Simulation summary

ScSbSe in P4/nmm, No. 129 / HSE06 (remark: without LO-TO splitting) / highest optical phonon frequency at Γ: 241 cm⁻¹
BaLuO6I in P312, No. 149 / MACE-MPA-0 (machine-learned potential) (remark: without LO-TO splitting) / highest optical phonon frequency at Γ: 664 cm⁻¹
IrSbP in P21/c, No. 14 / r²SCAN (remark: without LO-TO splitting) / highest optical phonon frequency at Γ: 461 cm⁻¹
RuCo2Ga in Fm-3m / HISS (remark: without LO-TO splitting) / highest optical phonon frequency at Γ: 239 cm⁻¹
CsCl-type NiAl, uniaxial strain ε = +1% along [110] / PBEsol (remark: without LO-TO splitting) / highest optical phonon frequency at Γ: 307 cm⁻¹
W3Fe5 in P4/mmm, at 4.5 GPa / r²SCAN (remark: without LO-TO splitting) / highest optical phonon frequency at Γ: 318 cm⁻¹
ordered Mg0.25Cd0.25Hg0.5Te in P3m1, No. 156 / r²SCAN (remark: without LO-TO splitting) / highest optical phonon frequency at Γ: 253 cm⁻¹
CuCd2InSe4 in Cm, No. 8 / PET-OMat-S (machine-learned potential) (remark: without LO-TO splitting) / highest optical phonon frequency at Γ: 192 cm⁻¹